Computed values

PdNiSi4 in R-3m was studied in TPSS, where its cell volume per atom equals 14.6 Å^3/atom.

Within r2SCAN-L, CsNaCdS2 in I-4m2 is found to have a cell volume per atom of 27.8 Å^3/atom.